Relaxed structures from a DFT study of these cases:
- a 2-atom Mg cluster on bare Ge(100), with buckled dimers (p(2×2))
- a single Mg adatom on bare Ge(100), with buckled dimers (p(2×2))
- a 3-atom Mg cluster on bare Ge(100), with buckled dimers (p(2×2))
- a 4-atom Mg cluster on bare Ge(100), with buckled dimers (p(2×2))
- a 5-atom Mg cluster on bare Ge(100), with buckled dimers (p(2×2))
- a 6-atom Mg cluster on bare Ge(100), with buckled dimers (p(2×2))

They can include metastable forms and reference structures, such as a clean host or a free molecule. Learned potentials proposed many of the starting structures, and made any amorphous part.

A slab (Ge56H16Mg), relaxed in r2SCAN+rVV10 with the first 32 atoms held:
73
Lattice="11.3135 0 0 0 11.3135 0 0 0 28.2" pbc="T T F"
H 3.683 0.842 2.007
H 9.322 0.855 2
H 4.815 1.974 2.007
H 10.459 1.992 2
H 0.855 3.665 2
H 6.499 3.683 2.007
H 1.992 4.802 2
H 7.63 4.815 2.007
H 3.665 6.512 2
H 9.34 6.499 2.007
H 4.802 7.648 2
H 10.472 7.63 2.007
H 0.842 9.34 2.007
H 6.512 9.322 2
H 1.974 10.472 2.007
H 7.648 10.459 2
Ge 2.828 0 2.938
Ge 8.485 0 2.938
Ge 0 2.828 2.938
Ge 5.657 2.828 2.938
Ge 2.828 5.657 2.938
Ge 8.485 5.657 2.938
Ge 0 8.485 2.938
Ge 5.657 8.485 2.938
Ge 1.414 1.414 4.352
Ge 7.071 1.414 4.352
Ge 4.243 4.242 4.352
Ge 9.899 4.242 4.352
Ge 1.414 7.071 4.352
Ge 7.071 7.071 4.352
Ge 4.243 9.899 4.352
Ge 9.899 9.899 4.352
Ge 11.306 0.005 5.766
Ge 8.526 2.794 5.77
Ge 2.785 2.872 5.759
Ge 0.011 5.645 5.763
Ge 5.652 5.664 5.766
Ge 2.862 8.444 5.769
Ge 8.442 8.528 5.754
Ge 5.658 11.312 5.766
Ge 4.212 1.445 7.085
Ge 7.071 4.207 7.102
Ge 9.88 7.089 7.07
Ge 1.449 9.899 7.102
Ge 9.941 1.414 7.262
Ge 1.397 4.26 7.264
Ge 4.242 7.029 7.262
Ge 7.054 9.916 7.25
Ge 5.663 2.801 8.492
Ge 8.499 5.657 8.457
Ge -0.001 8.471 8.458
Ge 2.856 11.307 8.491
Ge 8.48 0.035 8.687
Ge 5.621 8.49 8.687
Ge 0.042 2.828 8.759
Ge 2.829 5.615 8.759
Ge 7.02 1.492 10.029
Ge 7.16 7.066 9.997
Ge 9.902 9.81 9.998
Ge 4.164 9.95 10.029
Ge 1.652 1.468 10.113
Ge 4.188 4.004 10.114
Ge 9.727 4.2 10.073
Ge 1.457 7.243 10.073
Ge 6.335 4.908 10.825
Ge 0.748 10.635 10.824
Ge 10.678 6.293 10.955
Ge 5.294 0.362 11.403
Ge 8.894 8.075 11.491
Ge 8.016 3.201 11.607
Ge 2.456 8.954 11.607
Ge 3.406 2.25 11.81
Mg 7.058 9.915 12.182

A slab (Ge56H16Mg), relaxed in r2SCAN+rVV10 with the first 32 atoms held:
73
Lattice="11.3135 0 0 0 11.3135 0 0 0 28.2" pbc="T T F"
H 3.683 0.842 2.007
H 9.322 0.855 2
H 4.815 1.974 2.007
H 10.459 1.992 2
H 0.855 3.665 2
H 6.499 3.683 2.007
H 1.992 4.802 2
H 7.63 4.815 2.007
H 3.665 6.512 2
H 9.34 6.499 2.007
H 4.802 7.648 2
H 10.472 7.63 2.007
H 0.842 9.34 2.007
H 6.512 9.322 2
H 1.974 10.472 2.007
H 7.648 10.459 2
Ge 2.828 0 2.938
Ge 8.485 0 2.938
Ge 0 2.828 2.938
Ge 5.657 2.828 2.938
Ge 2.828 5.657 2.938
Ge 8.485 5.657 2.938
Ge 0 8.485 2.938
Ge 5.657 8.485 2.938
Ge 1.414 1.414 4.352
Ge 7.071 1.414 4.352
Ge 4.243 4.242 4.352
Ge 9.899 4.242 4.352
Ge 1.414 7.071 4.352
Ge 7.071 7.071 4.352
Ge 4.243 9.899 4.352
Ge 9.899 9.899 4.352
Ge 11.304 0.009 5.76
Ge 8.521 2.786 5.765
Ge 2.782 2.875 5.75
Ge 0.004 5.653 5.762
Ge 5.648 5.666 5.76
Ge 2.87 8.449 5.764
Ge 8.445 8.525 5.756
Ge 5.678 11.292 5.754
Ge 4.229 1.428 7.047
Ge 7.102 4.242 7.093
Ge 9.871 7.099 7.087
Ge 1.415 9.868 7.093
Ge 9.899 1.373 7.263
Ge 1.395 4.261 7.254
Ge 4.283 7.071 7.262
Ge 7.059 9.911 7.268
Ge 2.848 0.002 8.432
Ge 5.654 2.809 8.432
Ge 8.514 5.645 8.485
Ge 0.012 8.456 8.485
Ge 11.274 2.837 8.69
Ge 2.82 5.696 8.69
Ge 5.703 8.475 8.755
Ge 8.495 11.267 8.756
Ge 1.515 1.403 9.977
Ge 4.253 4.141 9.977
Ge 9.816 4.303 10.04
Ge 1.353 7.155 10.04
Ge 7.107 1.589 10.054
Ge 7.301 7.104 10.123
Ge 9.866 9.669 10.123
Ge 4.067 9.863 10.054
Ge 6.409 4.955 10.818
Ge 0.702 10.561 10.818
Ge 5.013 0.644 10.932
Ge 10.936 6.034 11.426
Ge 3.245 2.412 11.49
Ge 8.103 3.287 11.606
Ge 2.37 8.867 11.606
Ge 9.052 7.918 11.809
Mg 1.4 4.255 12.075

A slab (Ge56H16Mg), relaxed in r2SCAN+rVV10 with the first 32 atoms held:
73
Lattice="11.3135 0 0 0 11.3135 0 0 0 28.2" pbc="T T F"
H 3.683 0.842 2.007
H 9.322 0.855 2
H 4.815 1.974 2.007
H 10.459 1.992 2
H 0.855 3.665 2
H 6.499 3.683 2.007
H 1.992 4.802 2
H 7.63 4.815 2.007
H 3.665 6.512 2
H 9.34 6.499 2.007
H 4.802 7.648 2
H 10.472 7.63 2.007
H 0.842 9.34 2.007
H 6.512 9.322 2
H 1.974 10.472 2.007
H 7.648 10.459 2
Ge 2.828 0 2.938
Ge 8.485 0 2.938
Ge 0 2.828 2.938
Ge 5.657 2.828 2.938
Ge 2.828 5.657 2.938
Ge 8.485 5.657 2.938
Ge 0 8.485 2.938
Ge 5.657 8.485 2.938
Ge 1.414 1.414 4.352
Ge 7.071 1.414 4.352
Ge 4.243 4.242 4.352
Ge 9.899 4.242 4.352
Ge 1.414 7.071 4.352
Ge 7.071 7.071 4.352
Ge 4.243 9.899 4.352
Ge 9.899 9.899 4.352
Ge 5.688 11.298 5.75
Ge 11.304 0.008 5.761
Ge 8.52 2.783 5.757
Ge 2.787 2.871 5.757
Ge 0.001 5.659 5.764
Ge 5.643 5.667 5.758
Ge 2.868 8.437 5.751
Ge 8.448 8.524 5.767
Ge 4.239 1.424 7.053
Ge 7.085 4.224 7.081
Ge 9.887 7.108 7.114
Ge 1.426 9.854 7.074
Ge 9.905 1.393 7.256
Ge 1.389 4.268 7.251
Ge 4.26 7.054 7.257
Ge 7.065 9.924 7.271
Ge 2.865 11.281 8.399
Ge 5.628 2.836 8.463
Ge 8.481 5.646 8.474
Ge 11.286 8.534 8.514
Ge 11.303 2.835 8.691
Ge 2.779 5.704 8.712
Ge 5.651 8.494 8.712
Ge 8.499 11.312 8.748
Ge 1.488 1.286 9.873
Ge 7.099 1.59 10.047
Ge 4.23 4.188 10.034
Ge 9.756 4.214 10.069
Ge 7.227 7.125 10.053
Ge 1.433 7.272 10.09
Ge 4.042 9.825 10.055
Ge 9.923 9.804 10.118
Ge 4.995 0.62 10.788
Ge 10.61 6.376 10.823
Ge 6.38 4.998 10.878
Ge 3.256 2.324 11.338
Ge 0.535 10.798 11.311
Ge 8.934 8.061 11.649
Ge 8.048 3.265 11.679
Ge 2.362 8.968 11.726
Mg 1.389 1.313 12.9

A slab (Ge56H16Mg), relaxed in PBEsol with the first 32 atoms held:
73
Lattice="11.3135 0 0 0 11.3135 0 0 0 28.2" pbc="T T F"
H 3.683 0.842 2.007
H 9.322 0.855 2
H 4.815 1.974 2.007
H 10.459 1.992 2
H 0.855 3.665 2
H 6.499 3.683 2.007
H 1.992 4.802 2
H 7.63 4.815 2.007
H 3.665 6.512 2
H 9.34 6.499 2.007
H 4.802 7.648 2
H 10.472 7.63 2.007
H 0.842 9.34 2.007
H 6.512 9.322 2
H 1.974 10.472 2.007
H 7.648 10.459 2
Ge 2.828 0 2.938
Ge 8.485 0 2.938
Ge 0 2.828 2.938
Ge 5.657 2.828 2.938
Ge 2.828 5.657 2.938
Ge 8.485 5.657 2.938
Ge 0 8.485 2.938
Ge 5.657 8.485 2.938
Ge 1.414 1.414 4.352
Ge 7.071 1.414 4.352
Ge 4.243 4.242 4.352
Ge 9.899 4.242 4.352
Ge 1.414 7.071 4.352
Ge 7.071 7.071 4.352
Ge 4.243 9.899 4.352
Ge 9.899 9.899 4.352
Ge 11.31 0.004 5.763
Ge 8.518 2.79 5.77
Ge 2.776 2.879 5.759
Ge 0.001 5.654 5.773
Ge 5.653 5.66 5.762
Ge 2.866 8.451 5.77
Ge 8.445 8.524 5.762
Ge 5.676 11.293 5.756
Ge 4.224 1.427 7.053
Ge 7.104 4.244 7.114
Ge 9.868 7.098 7.108
Ge 1.41 9.862 7.113
Ge 9.889 1.359 7.261
Ge 1.39 4.261 7.282
Ge 4.293 7.076 7.259
Ge 7.054 9.912 7.27
Ge 5.656 2.798 8.444
Ge 2.854 11.309 8.448
Ge 8.523 5.637 8.522
Ge 0.019 8.441 8.521
Ge 11.253 2.819 8.723
Ge 2.834 5.71 8.718
Ge 5.7 8.472 8.757
Ge 8.491 11.265 8.759
Ge 1.555 1.393 10.032
Ge 4.256 4.095 10.026
Ge 7.121 1.593 10.059
Ge 9.82 4.344 10.137
Ge 1.31 7.138 10.132
Ge 7.293 7.117 10.14
Ge 9.848 9.669 10.14
Ge 4.051 9.83 10.063
Ge 4.984 0.655 10.838
Ge 6.427 4.944 10.817
Ge 0.709 10.533 10.82
Mg 1.39 4.253 10.932
Ge 3.288 2.367 11.688
Ge 8.093 3.274 11.659
Ge 10.934 6.026 11.717
Ge 2.373 8.858 11.663
Ge 9.047 7.918 11.786

A slab (Ge56H16Mg), relaxed in rev-vdW-DF2 with the first 32 atoms held:
73
Lattice="11.3135 0 0 0 11.3135 0 0 0 28.2" pbc="T T F"
H 3.683 0.842 2.007
H 9.322 0.855 2
H 4.815 1.974 2.007
H 10.459 1.992 2
H 0.855 3.665 2
H 6.499 3.683 2.007
H 1.992 4.802 2
H 7.63 4.815 2.007
H 3.665 6.512 2
H 9.34 6.499 2.007
H 4.802 7.648 2
H 10.472 7.63 2.007
H 0.842 9.34 2.007
H 6.512 9.322 2
H 1.974 10.472 2.007
H 7.648 10.459 2
Ge 2.828 0 2.938
Ge 8.485 0 2.938
Ge 0 2.828 2.938
Ge 5.657 2.828 2.938
Ge 2.828 5.657 2.938
Ge 8.485 5.657 2.938
Ge 0 8.485 2.938
Ge 5.657 8.485 2.938
Ge 1.414 1.414 4.352
Ge 7.071 1.414 4.352
Ge 4.243 4.242 4.352
Ge 9.899 4.242 4.352
Ge 1.414 7.071 4.352
Ge 7.071 7.071 4.352
Ge 4.243 9.899 4.352
Ge 9.899 9.899 4.352
Ge 11.308 0.007 5.791
Ge 8.52 2.788 5.804
Ge 2.783 2.873 5.79
Ge 0.003 5.654 5.797
Ge 5.65 5.662 5.791
Ge 2.869 8.45 5.804
Ge 8.446 8.524 5.793
Ge 5.675 11.295 5.788
Ge 4.231 1.426 7.129
Ge 7.099 4.244 7.171
Ge 9.872 7.098 7.164
Ge 1.413 9.871 7.17
Ge 9.906 1.372 7.322
Ge 1.394 4.262 7.319
Ge 4.285 7.064 7.322
Ge 7.056 9.914 7.326
Ge 2.845 0.003 8.553
Ge 5.654 2.811 8.552
Ge 8.511 5.646 8.601
Ge 0.011 8.459 8.601
Ge 11.277 2.837 8.785
Ge 2.82 5.693 8.785
Ge 5.705 8.469 8.84
Ge 8.501 11.265 8.84
Ge 1.516 1.42 10.128
Ge 4.236 4.14 10.128
Ge 7.144 1.597 10.184
Ge 9.814 4.286 10.177
Ge 1.37 7.155 10.177
Ge 4.059 9.826 10.184
Ge 7.302 7.127 10.263
Ge 9.843 9.668 10.263
Ge 5.03 0.627 11.049
Ge 6.413 4.952 10.981
Ge 0.704 10.557 10.981
Ge 10.931 6.039 11.568
Ge 3.248 2.409 11.697
Ge 8.138 3.261 11.817
Ge 2.395 8.832 11.817
Ge 9.031 7.939 12.004
Mg 1.394 4.264 12.326

A slab (Ge56H16Mg2), relaxed in r2SCAN+rVV10 with the first 32 atoms held:
74
Lattice="11.3135 0 0 0 11.3135 0 0 0 28.2" pbc="T T F"
H 3.683 0.842 2.007
H 9.322 0.855 2
H 4.815 1.974 2.007
H 10.459 1.992 2
H 0.855 3.665 2
H 6.499 3.683 2.007
H 1.992 4.802 2
H 7.63 4.815 2.007
H 3.665 6.512 2
H 9.34 6.499 2.007
H 4.802 7.648 2
H 10.472 7.63 2.007
H 0.842 9.34 2.007
H 6.512 9.322 2
H 1.974 10.472 2.007
H 7.648 10.459 2
Ge 2.828 0 2.938
Ge 8.485 0 2.938
Ge 0 2.828 2.938
Ge 5.657 2.828 2.938
Ge 2.828 5.657 2.938
Ge 8.485 5.657 2.938
Ge 0 8.485 2.938
Ge 5.657 8.485 2.938
Ge 1.414 1.414 4.352
Ge 7.071 1.414 4.352
Ge 4.243 4.242 4.352
Ge 9.899 4.242 4.352
Ge 1.414 7.071 4.352
Ge 7.071 7.071 4.352
Ge 4.243 9.899 4.352
Ge 9.899 9.899 4.352
Ge 8.512 2.794 5.761
Ge 2.801 2.862 5.761
Ge -0.001 5.66 5.77
Ge 5.628 5.667 5.758
Ge 2.86 8.443 5.769
Ge 8.454 8.526 5.769
Ge 0.001 11.31 5.771
Ge 5.685 11.303 5.758
Ge 4.245 1.421 7.077
Ge 7.068 4.236 7.077
Ge 9.902 7.127 7.117
Ge 1.412 9.843 7.117
Ge 9.899 1.382 7.24
Ge 1.415 4.274 7.24
Ge 4.25 7.048 7.269
Ge 7.063 9.922 7.269
Ge 8.438 5.692 8.436
Ge 2.875 11.278 8.436
Ge 5.657 2.828 8.493
Ge 0 2.828 8.641
Ge 0 8.485 8.571
Ge 5.657 8.485 8.72
Ge 2.785 5.698 8.751
Ge 8.529 11.272 8.75
Ge 1.5 1.333 9.884
Ge 9.813 4.324 9.884
Ge 7.082 1.496 10.055
Ge 4.232 4.16 10.055
Ge 1.398 7.212 10.141
Ge 7.282 7.188 10.08
Ge 4.032 9.782 10.079
Ge 9.915 9.757 10.141
Ge 4.958 0.58 10.853
Ge 6.356 5.076 10.854
Ge 10.787 6.144 11.287
Ge 0.527 10.826 11.286
Ge 3.243 2.333 11.403
Ge 8.071 3.323 11.404
Ge 8.969 8.027 11.742
Ge 2.345 8.943 11.742
Mg 1.057 1.632 12.812
Mg 10.26 4.021 12.81

A slab (Ge56H16Mg2), relaxed in r2SCAN+rVV10 with the first 32 atoms held:
74
Lattice="11.3135 0 0 0 11.3135 0 0 0 28.2" pbc="T T F"
H 3.683 0.842 2.007
H 9.322 0.855 2
H 4.815 1.974 2.007
H 10.459 1.992 2
H 0.855 3.665 2
H 6.499 3.683 2.007
H 1.992 4.802 2
H 7.63 4.815 2.007
H 3.665 6.512 2
H 9.34 6.499 2.007
H 4.802 7.648 2
H 10.472 7.63 2.007
H 0.842 9.34 2.007
H 6.512 9.322 2
H 1.974 10.472 2.007
H 7.648 10.459 2
Ge 2.828 0 2.938
Ge 8.485 0 2.938
Ge 0 2.828 2.938
Ge 5.657 2.828 2.938
Ge 2.828 5.657 2.938
Ge 8.485 5.657 2.938
Ge 0 8.485 2.938
Ge 5.657 8.485 2.938
Ge 1.414 1.414 4.352
Ge 7.071 1.414 4.352
Ge 4.243 4.242 4.352
Ge 9.899 4.242 4.352
Ge 1.414 7.071 4.352
Ge 7.071 7.071 4.352
Ge 4.243 9.899 4.352
Ge 9.899 9.899 4.352
Ge 5.643 5.67 5.75
Ge 5.668 0.004 5.765
Ge 11.294 0.012 5.765
Ge 8.533 2.772 5.753
Ge 2.802 2.855 5.767
Ge 0.024 5.638 5.756
Ge 2.848 8.455 5.75
Ge 8.452 8.524 5.76
Ge 4.224 1.424 7.123
Ge 7.082 4.206 7.05
Ge 9.91 7.094 7.073
Ge 1.427 9.889 7.094
Ge 4.245 7.068 7.231
Ge 9.915 1.398 7.283
Ge 1.373 4.215 7.263
Ge 7.091 9.961 7.254
Ge 8.509 5.626 8.384
Ge 2.772 0.032 8.494
Ge 5.654 2.868 8.482
Ge 11.251 8.547 8.484
Ge 5.638 8.547 8.64
Ge 2.799 5.66 8.671
Ge 8.491 0.031 8.788
Ge 0.021 2.772 8.775
Ge 7.152 7.013 9.831
Ge 4.177 4.084 10.027
Ge 9.696 4.181 10.037
Ge 1.423 7.254 9.998
Ge 4.085 9.908 10.033
Ge 7.067 1.631 10.114
Ge 10.095 9.965 10.147
Ge 1.465 1.261 10.16
Ge 4.906 0.756 10.841
Ge 10.64 6.293 10.762
Ge 6.084 5.218 11.217
Ge 8.942 8.044 11.262
Ge 3.196 2.396 11.607
Mg 4.153 7.04 11.61
Ge 2.358 8.958 11.61
Ge 7.994 3.373 11.739
Ge 0.463 10.898 11.794
Mg 7.405 6.711 12.871

A slab (Ge56H16Mg2), relaxed in r2SCAN+rVV10 with the first 32 atoms held:
74
Lattice="11.3135 0 0 0 11.3135 0 0 0 28.2" pbc="T T F"
H 3.683 0.842 2.007
H 9.322 0.855 2
H 4.815 1.974 2.007
H 10.459 1.992 2
H 0.855 3.665 2
H 6.499 3.683 2.007
H 1.992 4.802 2
H 7.63 4.815 2.007
H 3.665 6.512 2
H 9.34 6.499 2.007
H 4.802 7.648 2
H 10.472 7.63 2.007
H 0.842 9.34 2.007
H 6.512 9.322 2
H 1.974 10.472 2.007
H 7.648 10.459 2
Ge 2.828 0 2.938
Ge 8.485 0 2.938
Ge 0 2.828 2.938
Ge 5.657 2.828 2.938
Ge 2.828 5.657 2.938
Ge 8.485 5.657 2.938
Ge 0 8.485 2.938
Ge 5.657 8.485 2.938
Ge 1.414 1.414 4.352
Ge 7.071 1.414 4.352
Ge 4.243 4.242 4.352
Ge 9.899 4.242 4.352
Ge 1.414 7.071 4.352
Ge 7.071 7.071 4.352
Ge 4.243 9.899 4.352
Ge 9.899 9.899 4.352
Ge 5.665 0 5.764
Ge 11.305 0 5.763
Ge 8.519 2.782 5.752
Ge 2.803 2.867 5.767
Ge 0.033 5.641 5.755
Ge 5.624 5.672 5.756
Ge 2.855 8.446 5.766
Ge 8.452 8.531 5.753
Ge 7.057 4.205 7.05
Ge 4.242 1.444 7.115
Ge 9.915 7.108 7.05
Ge 1.417 9.871 7.112
Ge 9.92 1.393 7.252
Ge 1.425 4.262 7.271
Ge 4.232 7.05 7.271
Ge 7.05 9.92 7.251
Ge 8.485 5.656 8.315
Ge 2.828 0 8.476
Ge 5.656 2.865 8.516
Ge 0.006 8.45 8.511
Ge 0.003 2.825 8.693
Ge 5.653 8.489 8.693
Ge 8.486 11.312 8.719
Ge 2.828 5.657 8.784
Ge 9.795 4.362 9.858
Ge 7.176 6.95 9.856
Ge 1.559 1.445 10.065
Ge 7.076 1.528 10.083
Ge 4.275 4.122 10.11
Ge 1.383 7.194 10.109
Ge 9.897 9.782 10.079
Ge 4.097 9.868 10.064
Ge 4.919 0.707 10.884
Ge 0.737 10.607 10.884
Ge 6.159 5.193 11.307
Ge 10.814 6.119 11.305
Ge 8.019 3.42 11.361
Ge 8.954 7.892 11.361
Ge 3.253 2.416 11.663
Ge 2.405 8.897 11.665
Mg 9.951 4.263 12.888
Mg 7.006 7.073 12.871

A slab (Ge56H16Mg2), relaxed in PBEsol with the first 32 atoms held:
74
Lattice="11.3135 0 0 0 11.3135 0 0 0 28.2" pbc="T T F"
H 3.683 0.842 2.007
H 9.322 0.855 2
H 4.815 1.974 2.007
H 10.459 1.992 2
H 0.855 3.665 2
H 6.499 3.683 2.007
H 1.992 4.802 2
H 7.63 4.815 2.007
H 3.665 6.512 2
H 9.34 6.499 2.007
H 4.802 7.648 2
H 10.472 7.63 2.007
H 0.842 9.34 2.007
H 6.512 9.322 2
H 1.974 10.472 2.007
H 7.648 10.459 2
Ge 2.828 0 2.938
Ge 8.485 0 2.938
Ge 0 2.828 2.938
Ge 5.657 2.828 2.938
Ge 2.828 5.657 2.938
Ge 8.485 5.657 2.938
Ge 0 8.485 2.938
Ge 5.657 8.485 2.938
Ge 1.414 1.414 4.352
Ge 7.071 1.414 4.352
Ge 4.243 4.242 4.352
Ge 9.899 4.242 4.352
Ge 1.414 7.071 4.352
Ge 7.071 7.071 4.352
Ge 4.243 9.899 4.352
Ge 9.899 9.899 4.352
Ge 5.67 0.002 5.771
Ge 11.296 0.007 5.772
Ge 8.532 2.769 5.758
Ge 2.803 2.86 5.775
Ge 0.026 5.639 5.761
Ge 5.642 5.668 5.752
Ge 2.846 8.452 5.756
Ge 8.452 8.529 5.766
Ge 4.226 1.423 7.134
Ge 7.074 4.202 7.057
Ge 9.914 7.1 7.081
Ge 1.422 9.877 7.11
Ge 4.251 7.068 7.236
Ge 9.922 1.4 7.287
Ge 1.374 4.221 7.274
Ge 7.1 9.973 7.269
Ge 8.509 5.623 8.376
Ge 2.77 0.029 8.499
Ge 5.651 2.866 8.515
Ge 11.243 8.539 8.53
Ge 5.639 8.549 8.645
Ge 2.801 5.672 8.69
Ge 8.503 0.044 8.813
Ge 0.021 2.775 8.782
Ge 7.154 7.008 9.833
Ge 9.711 4.211 10.029
Ge 1.477 7.293 10.048
Ge 4.099 9.93 10.04
Ge 4.142 4.063 10.051
Ge 1.457 1.254 10.165
Ge 7.113 1.671 10.155
Ge 10.099 9.979 10.19
Ge 10.661 6.337 10.742
Ge 4.925 0.795 10.824
Ge 6.085 5.183 11.196
Ge 8.923 8.042 11.282
Mg 4.255 7.111 11.495
Ge 3.175 2.378 11.641
Ge 2.398 8.993 11.669
Ge 8.024 3.441 11.768
Ge 0.488 10.898 11.821
Mg 7.456 6.589 12.897

A slab (Ge56H16Mg2), relaxed in rev-vdW-DF2 with the first 32 atoms held:
74
Lattice="11.3135 0 0 0 11.3135 0 0 0 28.2" pbc="T T F"
H 3.683 0.842 2.007
H 9.322 0.855 2
H 4.815 1.974 2.007
H 10.459 1.992 2
H 0.855 3.665 2
H 6.499 3.683 2.007
H 1.992 4.802 2
H 7.63 4.815 2.007
H 3.665 6.512 2
H 9.34 6.499 2.007
H 4.802 7.648 2
H 10.472 7.63 2.007
H 0.842 9.34 2.007
H 6.512 9.322 2
H 1.974 10.472 2.007
H 7.648 10.459 2
Ge 2.828 0 2.938
Ge 8.485 0 2.938
Ge 0 2.828 2.938
Ge 5.657 2.828 2.938
Ge 2.828 5.657 2.938
Ge 8.485 5.657 2.938
Ge 0 8.485 2.938
Ge 5.657 8.485 2.938
Ge 1.414 1.414 4.352
Ge 7.071 1.414 4.352
Ge 4.243 4.242 4.352
Ge 9.899 4.242 4.352
Ge 1.414 7.071 4.352
Ge 7.071 7.071 4.352
Ge 4.243 9.899 4.352
Ge 9.899 9.899 4.352
Ge 5.666 0.005 5.799
Ge 11.298 0.008 5.8
Ge 8.532 2.773 5.79
Ge 2.804 2.853 5.806
Ge 0.023 5.64 5.791
Ge 5.646 5.667 5.785
Ge 2.85 8.453 5.787
Ge 8.455 8.52 5.798
Ge 7.079 4.205 7.127
Ge 4.224 1.42 7.2
Ge 9.914 7.095 7.152
Ge 1.432 9.889 7.169
Ge 9.919 1.397 7.341
Ge 1.373 4.22 7.325
Ge 4.248 7.064 7.292
Ge 7.088 9.961 7.312
Ge 8.516 5.62 8.498
Ge 2.776 0.029 8.613
Ge 5.65 2.869 8.601
Ge 11.251 8.551 8.603
Ge 5.634 8.546 8.731
Ge 2.802 5.665 8.767
Ge 8.485 0.033 8.872
Ge 0.025 2.772 8.864
Ge 7.15 7.022 9.964
Ge 1.443 7.262 10.139
Ge 4.149 4.076 10.171
Ge 9.69 4.151 10.177
Ge 4.081 9.88 10.18
Ge 1.463 1.274 10.296
Ge 7.08 1.629 10.25
Ge 10.102 10.003 10.28
Ge 10.638 6.29 10.913
Ge 4.899 0.752 11.006
Ge 6.09 5.22 11.368
Ge 8.921 8.076 11.424
Ge 3.163 2.422 11.826
Mg 4.157 7.042 11.81
Ge 2.352 8.959 11.812
Ge 8.004 3.354 11.931
Ge 0.441 10.937 11.979
Mg 7.392 6.736 13.078

A slab (Ge56H16Mg3), relaxed in r2SCAN+rVV10 with the first 32 atoms held:
75
Lattice="11.3135 0 0 0 11.3135 0 0 0 28.2" pbc="T T F"
H 3.683 0.842 2.007
H 9.322 0.855 2
H 4.815 1.974 2.007
H 10.459 1.992 2
H 0.855 3.665 2
H 6.499 3.683 2.007
H 1.992 4.802 2
H 7.63 4.815 2.007
H 3.665 6.512 2
H 9.34 6.499 2.007
H 4.802 7.648 2
H 10.472 7.63 2.007
H 0.842 9.34 2.007
H 6.512 9.322 2
H 1.974 10.472 2.007
H 7.648 10.459 2
Ge 2.828 0 2.938
Ge 8.485 0 2.938
Ge 0 2.828 2.938
Ge 5.657 2.828 2.938
Ge 2.828 5.657 2.938
Ge 8.485 5.657 2.938
Ge 0 8.485 2.938
Ge 5.657 8.485 2.938
Ge 1.414 1.414 4.352
Ge 7.071 1.414 4.352
Ge 4.243 4.242 4.352
Ge 9.899 4.242 4.352
Ge 1.414 7.071 4.352
Ge 7.071 7.071 4.352
Ge 4.243 9.899 4.352
Ge 9.899 9.899 4.352
Ge 8.471 8.505 5.75
Ge 5.674 11.302 5.75
Ge 11.291 0.013 5.764
Ge 8.502 2.802 5.764
Ge 2.802 2.869 5.761
Ge 0.038 5.633 5.761
Ge 5.636 5.666 5.763
Ge 2.841 8.46 5.762
Ge 4.256 1.441 7.08
Ge 7.066 4.227 7.108
Ge 9.924 7.087 7.08
Ge 1.403 9.89 7.108
Ge 4.197 7.022 7.242
Ge 7.061 9.891 7.219
Ge 9.922 1.433 7.255
Ge 1.429 4.26 7.279
Ge 2.828 0.028 8.426
Ge 8.516 5.654 8.425
Ge 5.613 2.864 8.52
Ge 0.037 8.441 8.521
Ge 5.629 8.457 8.628
Ge 0.013 2.841 8.726
Ge 8.481 11.309 8.682
Ge 2.823 5.651 8.801
Ge 7.153 6.981 9.931
Ge 4.154 9.979 9.934
Ge 1.629 1.479 10.047
Ge 9.964 4.455 10.047
Ge 6.91 1.385 10.07
Ge 4.238 4.089 10.149
Ge 9.872 9.738 10.07
Ge 1.262 7.066 10.151
Ge 7.851 3.519 10.833
Ge 0.692 10.679 10.833
Mg 6.998 9.824 11.217
Ge 6.113 5.188 11.383
Ge 2.36 8.94 11.389
Ge 5.07 0.46 11.532
Ge 8.946 7.896 11.53
Ge 3.267 2.383 11.735
Ge 10.87 6.093 11.737
Mg 6.589 7.327 12.87
Mg 4.503 9.418 12.871

A slab (Ge56H16Mg3), relaxed in r2SCAN+rVV10 with the first 32 atoms held:
75
Lattice="11.3135 0 0 0 11.3135 0 0 0 28.2" pbc="T T F"
H 3.683 0.842 2.007
H 9.322 0.855 2
H 4.815 1.974 2.007
H 10.459 1.992 2
H 0.855 3.665 2
H 6.499 3.683 2.007
H 1.992 4.802 2
H 7.63 4.815 2.007
H 3.665 6.512 2
H 9.34 6.499 2.007
H 4.802 7.648 2
H 10.472 7.63 2.007
H 0.842 9.34 2.007
H 6.512 9.322 2
H 1.974 10.472 2.007
H 7.648 10.459 2
Ge 2.828 0 2.938
Ge 8.485 0 2.938
Ge 0 2.828 2.938
Ge 5.657 2.828 2.938
Ge 2.828 5.657 2.938
Ge 8.485 5.657 2.938
Ge 0 8.485 2.938
Ge 5.657 8.485 2.938
Ge 1.414 1.414 4.352
Ge 7.071 1.414 4.352
Ge 4.243 4.242 4.352
Ge 9.899 4.242 4.352
Ge 1.414 7.071 4.352
Ge 7.071 7.071 4.352
Ge 4.243 9.899 4.352
Ge 9.899 9.899 4.352
Ge 11.306 0.012 5.753
Ge 8.512 2.8 5.762
Ge 2.796 2.86 5.763
Ge 0.021 5.642 5.757
Ge 5.638 5.67 5.763
Ge 2.87 8.444 5.758
Ge 8.448 8.526 5.754
Ge 5.662 11.301 5.76
Ge 4.24 1.434 7.098
Ge 7.079 4.236 7.096
Ge 9.902 7.103 7.062
Ge 1.435 9.886 7.073
Ge 9.913 1.401 7.244
Ge 1.409 4.256 7.263
Ge 4.247 7.048 7.272
Ge 7.038 9.902 7.256
Ge 8.489 5.708 8.419
Ge 5.639 2.851 8.488
Ge 0.038 8.467 8.45
Ge 2.831 11.309 8.466
Ge 11.306 2.825 8.705
Ge 2.828 5.644 8.75
Ge 5.652 8.475 8.737
Ge 8.478 11.305 8.692
Ge 9.748 4.304 9.931
Ge 7.033 1.494 10.044
Ge 7.11 6.921 10.008
Ge 1.388 7.198 10.043
Ge 9.904 9.762 10.008
Ge 1.547 1.428 10.052
Ge 4.239 4.081 10.072
Ge 4.066 9.847 10.081
Ge 4.886 0.685 10.884
Ge 0.711 10.592 10.855
Ge 10.852 6.123 11.263
Ge 7.915 3.353 11.388
Ge 6.043 5.13 11.368
Ge 8.921 7.971 11.394
Ge 3.222 2.409 11.661
Ge 2.356 8.86 11.662
Mg 9.745 4.251 12.946
Mg 7.25 6.217 13.326
Mg 9.953 7.042 13.597
